{"compound": "a-In–Ga–Zn–O with cation ratio In:Ga:Zn = 5:1:3", "system": "In atom (with a share of the trapped electrons; neighbours O at 2.19, 2.20 and 2.21 Å; nearest metal Zn at 2.75 Å; 4.07 Å from the defect) at interstitial H (charge -1; as a hydroxyl; nearest metals Zn at 2.6 Å, In at 2.6 Å, Ga at 2.6 Å, Zn at 2.6 Å and Ga at 2.7 Å)", "method": "DFT-r2SCAN", "remark": "such values missed their lab check, which had only other elements; a learned potential made the glass; it may ionize in a larger cell; metals trap two of the electrons, and in HSE06 such forms are almost never as stable as charge +1; includes a lasting rearrangement of the glass", "quadrupole coupling C_Q of ¹¹⁵In [MHz]": -364, "field-gradient asymmetry η": 0.40}
{"compound": "amorphous In-Zn oxide (In:Zn = 2:1)", "system": "In atom (bonded to 5 O at 2.02 to 2.47 Å), defect-free, quenched sample 5", "method": "LAK on r²SCAN geometries", "remark": "such values missed their lab check, which had only other elements; a learned potential made the glass", "quadrupole coupling C_Q of ¹¹⁵In [MHz]": -436}
{"compound": "a-In-Zn-O (cation ratio In:Zn = 5:1)", "system": "In atom (bonded to 5 O; to 6 O without the defect; 2.34 Å from the defect) at an O vacancy holding two H (charge 0; as two H on metals; the missing O was bonded to 3 In; nearest metals In at 1.8 Å, In at 2.2 Å, In at 2.3 Å, In at 3.1 Å and In at 3.3 Å)", "method": "LAK on r²SCAN geometries", "remark": "such values missed their lab check, which had only other elements; a learned potential made the glass; includes a lasting rearrangement of the glass", "quadrupole coupling C_Q of ¹¹⁵In [MHz]": -98}
{"compound": "a-In-Ga-O (cation ratio In:Ga = 2:1)", "system": "In atom (bonded to 6 O; 2.76 Å from the defect) at interstitial H (charge +1; as a hydroxyl; nearest metals In at 2.6 Å, Ga at 2.6 Å, In at 2.7 Å, In at 2.8 Å and In at 3.5 Å)", "method": "HSE06 on r²SCAN geometries", "remark": "such values missed their lab check, which had only other elements; a learned potential made the glass", "quadrupole coupling C_Q of ¹¹⁵In [MHz]": 200}